DFT results

PrBi2O4I (P4/mmm), +1% uniaxial strain along [100], other dimensions held | GGA-PBEsol | electronic density of states near the Fermi level (within about 0.2 eV) 1.050 states/eV per atom | spin polarization ratio near the Fermi energy 96.93 % | maximum atom-resolved spin moment 1.795 μ_B | strain energy per atom 0.926 meV/atom | axial stress under uniaxial loading (tensile positive) 1.532 GPa
Ga2MnTa (Cmmm) | PET-OMat-S (machine-learned potential) (remark: without LO-TO splitting) | top zone-centre optical mode 229 1/cm